DFT results

Br hopping between interstitial positions in tungsten monocarbide (WC) [P-6m2] (at rest Br takes a site of C and pushes that atom out, at the highest saddle for diffusion within the (001) plane, Br next to 3 C and 6 W, host C displaced off the lattice sites) was studied in r²SCAN, where its Br vibrational energy ħω (lowest of three modes, frozen host lattice) equals 32 meV, its Br vibrational energy ħω (middle of three modes, frozen host lattice) equals 34 meV and its highest of the three localised-mode energies of bromine (frozen host) equals 49 meV.